r²SCAN+rVV10 run on O-covered Ir(111) (0.25 ML, fcc sites, 2×2), surface Ir atom (bonded to 9 Ir, and to O of the adsorbate; 1.2 Å below the adsorbate-free surface's top heavy atom) beside intact adsorbed Mo(CO)6, coverage = 0.98/nm2 (remark: partly dissociated, with a bond stretched by over 18%; at best metastable, as a reacted form is lower; a bond of the surface opens) finished: min. Ir-Ir bond distance = 2.67 angstrom, longest Ir–Ir bond length = 2.74 angstrom, surface–adsorbate Ir–O bond length = 2.31 angstrom